We ran harmonic transition-state theory on rev-vdW-DF2 on the TiCl4* + SiI3* → TiCl3* + SiClI3* step on the (111) surface of C54-phase TiSi2 with Si termination (remark: this method missed its lab check on barriers; further bonds break past the saddle) and found that its log10 of the forward rate constant in site⁻¹ s⁻¹ at 200 °C and unit coverages is 3.7, its log10 of the forward rate constant in site⁻¹ s⁻¹ at 300 °C and unit coverages is 5.5, its log10 of the forward rate constant in site⁻¹ s⁻¹ at 400 °C and unit coverages is 6.7 and its log10 of the reverse rate coefficient in s⁻¹ per surface site at 300 °C, for unit coverages of the reacting species is 13.1.

When Mo(NH)F3* dissociation to MoNF3* and H* on the Mo/N termination of β-Mo2N(001) is calculated with harmonic transition-state theory on RPBE//rev-vdW-DF2, the log₁₀ of the forward rate constant k_f (s⁻¹) at 200 °C is 3.0, the log₁₀ of the forward rate constant k_f (s⁻¹) at 300 °C is 4.8, the log₁₀ of the forward rate constant k_f (s⁻¹) at 400 °C is 6.1 and the log10 of the reverse rate coefficient in s⁻¹ per surface site at 300 °C, for unit coverages of the reacting species is 3.7.

When the reaction Ti(NH2)F* → TiF* + NH2* on N/Ti-terminated TiN(100) is calculated with harmonic transition-state theory on rev-vdW-DF2 (remark: this method missed its lab check on barriers; the saddle is mainly another motion than the bond's breaking), the log₁₀ of the forward rate constant k_f (s⁻¹) at 200 °C is -6.5, the log₁₀ of the forward rate constant k_f (s⁻¹) at 300 °C is -2.9, the log₁₀ of the forward rate constant k_f (s⁻¹) at 400 °C is -0.5 and the log10 of the reverse rate coefficient in s⁻¹ per surface site at 300 °C, for unit coverages of the reacting species is 12.6.

We ran harmonic transition-state theory on optB88-vdW//rev-vdW-DF2 on dissociation of adsorbed RhH into adsorbed Rh and adsorbed H on Si-terminated RhSi(011) with the MnP structure (b < a < c setting) (remark: the same calculation in rev-vdW-DF2 missed its lab check on barriers) and found that its log₁₀ of the forward rate constant k_f (s⁻¹) at 200 °C is 6.9, its log₁₀ of the forward rate constant k_f (s⁻¹) at 300 °C is 8.0, its log₁₀ of the forward rate constant k_f (s⁻¹) at 400 °C is 8.8 and its log10 of the reverse rate coefficient in s⁻¹ per surface site at 300 °C, for unit coverages of the reacting species is 9.1.

We ran harmonic transition-state theory on r²SCAN+rVV10//rev-vdW-DF2 on the reaction CH2NHCHC* → CHNHCHC* + H* on Ni(111) (remark: the same calculation in rev-vdW-DF2 missed its lab check on barriers) and found that its log₁₀ of the forward rate constant k_f (s⁻¹) at 200 °C is 9.6, its log₁₀ of the forward rate constant k_f (s⁻¹) at 300 °C is 10.2, its log₁₀ of the forward rate constant k_f (s⁻¹) at 400 °C is 10.7 and its log10 of the reverse rate coefficient in s⁻¹ per surface site at 300 °C, for unit coverages of the reacting species is 6.9.

We ran harmonic transition-state theory on r²SCAN+rVV10//rev-vdW-DF2 on the surface reaction CH3C(C)CHCCH3_ads → CH3C(C)CHCCH2_ads + H_ads on single-crystal Ru(0001) (remark: the same calculation in rev-vdW-DF2 missed its lab check on barriers) and found that its log₁₀ of the forward rate constant k_f (s⁻¹) at 200 °C is 10.4, its log₁₀ of the forward rate constant k_f (s⁻¹) at 300 °C is 10.9, its log₁₀ of the forward rate constant k_f (s⁻¹) at 400 °C is 11.3 and its log10 of the reverse rate coefficient in s⁻¹ per surface site at 300 °C, for unit coverages of the reacting species is 7.3.

We ran harmonic transition-state theory on optB88-vdW//rev-vdW-DF2 on the reaction N(CH3)2* → CH3NCH2* + H* on Si-terminated IrSi(011) (axes b < a < c) (remark: the same calculation in rev-vdW-DF2 missed its lab check on barriers) and found that its log₁₀ of the forward rate constant k_f (s⁻¹) at 200 °C is 5.6, its log₁₀ of the forward rate constant k_f (s⁻¹) at 300 °C is 6.7, its log₁₀ of the forward rate constant k_f (s⁻¹) at 400 °C is 7.5 and its log10 of the reverse rate coefficient in s⁻¹ per surface site at 300 °C, for unit coverages of the reacting species is 10.5.

We ran harmonic transition-state theory on r²SCAN+rVV10//rev-vdW-DF2 on C2H6* -> 2 CH3* on Si-terminated tetragonal MoSi2(112) (remark: the same calculation in rev-vdW-DF2 missed its lab check on barriers) and found that its log₁₀ of the forward rate constant k_f (s⁻¹) at 200 °C is -8.5, its log₁₀ of the forward rate constant k_f (s⁻¹) at 300 °C is -4.8, its log₁₀ of the forward rate constant k_f (s⁻¹) at 400 °C is -2.2, its log10 of the reverse rate coefficient in s⁻¹ per surface site at 300 °C, for unit coverages of the reacting species is -16.9 and its log10 of the reaction probability per gas-surface collision at 300 °C is -16.8.

We ran harmonic transition-state theory on r²SCAN+rVV10//rev-vdW-DF2 on the step in which adsorbed CH2CHC and adsorbed O react to give adsorbed CHCHC and adsorbed OH on Ir(211) (remark: the same calculation in rev-vdW-DF2 missed its lab check on barriers) and found that its log10 of the forward rate constant in site⁻¹ s⁻¹ at 200 °C and unit coverages is -2.2, its log10 of the forward rate constant in site⁻¹ s⁻¹ at 300 °C and unit coverages is 0.5, its log10 of the forward rate constant in site⁻¹ s⁻¹ at 400 °C and unit coverages is 2.5 and its log10 of the reverse rate coefficient in s⁻¹ per surface site at 300 °C, for unit coverages of the reacting species is -3.4.

We ran harmonic transition-state theory on r²SCAN+rVV10//rev-vdW-DF2 on the reaction Mo(PhEt)2* → Mo(cyclo[C(CHCH3)CHCHCHCHCH])(PhEt)* + H* on Mo(110) precovered with 1.1 PhEt per nm² (1.75 nm² cell, PhEt: ethylbenzene) (remark: the same calculation in rev-vdW-DF2 missed its lab check on clean surfaces' barriers; may be too fast, as any rise to the separated fragments isn't counted) and found that its log₁₀ of the forward rate constant k_f (s⁻¹) at 200 °C is 11.8, its log₁₀ of the forward rate constant k_f (s⁻¹) at 300 °C is 12.0 and its log₁₀ of the forward rate constant k_f (s⁻¹) at 400 °C is 12.2.

We ran harmonic transition-state theory on r²SCAN+rVV10//rev-vdW-DF2 on the step in which adsorbed CH3C(O)NCH and adsorbed O react to give adsorbed CH3C(O)NC and adsorbed OH on Co(0001) (remark: the same calculation in rev-vdW-DF2 missed its lab check on barriers; a lower path, on which other bonds change too, may exist) and found that its log10 of the forward rate constant in site⁻¹ s⁻¹ at 200 °C and unit coverages is 0.6, its log10 of the forward rate constant in site⁻¹ s⁻¹ at 300 °C and unit coverages is 2.9, its log10 of the forward rate constant in site⁻¹ s⁻¹ at 400 °C and unit coverages is 4.5 and its log10 of the reverse rate coefficient in s⁻¹ per surface site at 300 °C, for unit coverages of the reacting species is 1.8.

When the reaction Cu(P(CH3)3)(acac)* + H* → Cu(P(CH3)3)* + Hacac* on Cu(111) (Hacac: acetylacetone (enol), acac: acetylacetonate) is calculated with harmonic transition-state theory on RPBE//rev-vdW-DF2 (remark: the path may rise further; only an estimate, as no saddle converged), the log10 of the forward rate constant in site⁻¹ s⁻¹ at 200 °C and unit coverages is 4.9, the log10 of the forward rate constant in site⁻¹ s⁻¹ at 300 °C and unit coverages is 6.5, the log10 of the forward rate constant in site⁻¹ s⁻¹ at 400 °C and unit coverages is 7.6 and the log10 of the reverse rate coefficient in s⁻¹ per surface site at 300 °C, for unit coverages of the reacting species is 3.1.

When the CH3CHNC(CH3)NC(CH2)CH3* → CH3C(CH2)NC(CH3)NCCH3* + H* step on the Ni-terminated δ-Ni2Si(100) slab (axes b < a < c) is calculated with harmonic transition-state theory on RPBE//rev-vdW-DF2, the log₁₀ of the forward rate constant k_f (s⁻¹) at 200 °C is 4.9, the log₁₀ of the forward rate constant k_f (s⁻¹) at 300 °C is 6.5, the log₁₀ of the forward rate constant k_f (s⁻¹) at 400 °C is 7.6, the log10 of the reverse rate coefficient in s⁻¹ per surface site at 300 °C, for unit coverages of the reacting species is 7.5 and the log10 of the reaction probability per gas-surface collision at 300 °C is -6.6.

When Al(CH3)3* dissociation into Al(CH3)2* and CH3* on the Al/Co-terminated CoAl(110) surface is calculated with harmonic transition-state theory on rev-vdW-DF2 (remark: this method missed its lab check on barriers; it probably has a faster way to split; DFT didn't follow the whole path), the log₁₀ of the forward rate constant k_f (s⁻¹) at 200 °C is 11.9, the log₁₀ of the forward rate constant k_f (s⁻¹) at 300 °C is 12.0, the log₁₀ of the forward rate constant k_f (s⁻¹) at 400 °C is 12.0, the log10 of the reverse rate coefficient in s⁻¹ per surface site at 300 °C, for unit coverages of the reacting species is 5.1 and the log10 of the reaction probability per gas-surface collision at 300 °C is 0.0.

When the reaction CH3N(CH2)NH2* + O* → CH3N(CH)NH2* + OH* on W(110) is calculated with harmonic transition-state theory on rev-vdW-DF2 (remark: this method missed its lab check on barriers), the log10 of the forward rate constant in site⁻¹ s⁻¹ at 200 °C and unit coverages is 0.2, the log10 of the forward rate constant in site⁻¹ s⁻¹ at 300 °C and unit coverages is 2.5, the log10 of the forward rate constant in site⁻¹ s⁻¹ at 400 °C and unit coverages is 4.1 and the log10 of the reverse rate coefficient in s⁻¹ per surface site at 300 °C, for unit coverages of the reacting species is 7.2.

We ran harmonic transition-state theory on optB88-vdW//rev-vdW-DF2 on the surface reaction RuF5* + AlH2* ⟶ RuF4* + AlH2F* on the Al-terminated RuAl(100) slab (remark: the same calculation in rev-vdW-DF2 missed its lab check on barriers) and found that its log10 of the forward rate constant in site⁻¹ s⁻¹ at 200 °C and unit coverages is 4.3, its log10 of the forward rate constant in site⁻¹ s⁻¹ at 300 °C and unit coverages is 5.9, its log10 of the forward rate constant in site⁻¹ s⁻¹ at 400 °C and unit coverages is 7.1 and its log10 of the reverse rate coefficient in s⁻¹ per surface site at 300 °C, for unit coverages of the reacting species is -13.0.